Within rev-vdW-DF2, an isolated sheet of ordered Hf0.5Ti0.5Se2 [C2/m] (1 monolayer) is found to have a workfunction of 5.47 eV.
Y3Te2S2 [C2/m] was studied in DFT (PBEsol), where its E_form equals -1.80 eV/atom.
The point defect Y_Ba in BaTeSe2 [P4mm] (1 of 8 replaced) was studied in HSE06 hybrid DFT, where its ΔE_sub equals 0.84 eV.
the (1 1 0) GeTe2 surface [I-42d] (12.3 Å thin film) was studied in DFT (PBEsol) (remark: doubtful), where its workfunction equals 4.83 eV.
Within DFT (PBEsol), the (0 1 0) ordered In0.25Al0.75Sb surface [Cm] (8.9 Å thin film) is found to have a valence band maximum below the vacuum level of 4.83 eV.
Within AM05, Co3Pt4Ni [I4/mmm] is found to have a magnetic moment per atom of 0.99 μB per atom.
Within r2SCAN+rVV10, Si substituting for P in FePSe [P21/c] (1 in 12) (remark: doubtful: it includes the strain energy of another functional's geometry) is found to have a ΔE_sub of 1.07 eV.
The point defect Bi_As in La4Ge2As [I-42d] (1 of 4 replaced) was studied in r2SCAN+SOC (remark: doubtful: it includes the strain energy of another functional's geometry), where its ΔE_sub equals 1.19 eV.
PtAg2Hg2Cu3 [Pmmm] was studied in SevenNet-0 (machine-learned potential), where its E_form equals 0.09 eV/atom.
the (0 1 0) CsRbTlSb surface [Imm2] (6.2 Å thin film) was studied in PET-OMat-S+D3(BJ) (machine-learned potential), where its specific surface energy equals 0.18 J/m².
The point defect Co_Mn (site 2 of 3) in VMn3Se6 [R3] (1 of 9 replaced) was studied in HSE06 hybrid DFT (remark: not the ground state), where its net spin magnetization integrated over the cell equals 38.09 Bohr magnetons and its maximum site-projected spin moment equals 4.049 Bohr magnetons.
Within PBEsol+SOC, BaSrCuSi2O7 [P2_1] is found to have a magnetic moment per atom of 0.08 μB per atom.
Within PET-OMat-S (machine-learned potential), Ta4CrMn [Amm2] is found to have a bulk elastic modulus of 208 GPa.
Zr2Ta2WC5 [C2/m] was studied in DFT (PBEsol), where its DOS near E_F (about ±0.4 eV) equals 0.332 states/eV per atom.
Within DFT (PBEsol), a thin (100)-oriented layer of NbIr2Cu (film thickness ca. 8 Å, Miller indices {110} in the underlying tetragonal lattice, Pd substitution at the outermost Cu positions) (remark: doubtful) is found to have a DOS near E_F (about ±0.2 eV) of 0.768 states/eV per atom.
Within r2SCAN meta-GGA, W substituting for V in VNi2Ga [Fm-3m] (1 in 8) is found to have a ΔE_sub of 1.12 eV.
Within r2SCAN meta-GGA, a neutral He interstitial in YGa3 [C2/m] (36-atom cell, Y-rich) is found to have a defect formation energy of 2.61 eV.
Within HSE06 hybrid DFT, the neutral point defect Rh_Ir in Mo2IrRh5 [Amm2] (32-atom simulation cell) is found to have a DOS near E_F (about ±0.4 eV) of 0.609 states/eV per atom.
Within HSE06 hybrid DFT, a neutral Pd vacancy in ZrPtPdIn [F-43m] (32-atom cell) is found to have a DOS near E_F (about ±0.4 eV) of 0.474 states/eV per atom.
Ti5Co2 [P-1] was studied in r2SCAN+SOC, where its DOS near E_F (about ±0.4 eV) equals 0.871 states/eV per atom.
Within r2SCAN meta-GGA, the (0 1 0) InGaNAs surface [Cm] (7.4 Å thin film) is found to have a valence band maximum below the vacuum level of 4.69 eV.
Within SOGGA, a thin (110)-oriented layer of BaVS3 (thickness ≈ 11 Å, O substituted for the outermost S) is found to have a DOS near E_F (about ±0.2 eV) of 0.500 states/eV per atom, a spin polarization P close to the Fermi level of 68.39 % and a maximum site-projected spin moment of 0.557 Bohr magnetons.
Within HSE06 hybrid DFT, the (1 0 0) BaAu3Ge surface [I4mm] (9.5 Å thin film) is found to have a workfunction of 3.63 eV.
Within r2SCAN meta-GGA, the point defect S_C in rock-salt TaC (1 of 27 replaced) is found to have a cell parameter a of 4.487 Å, a mean dopant-site bond length (CN = 6) of 2.454 Å and a volume change per atom of 1.691 %.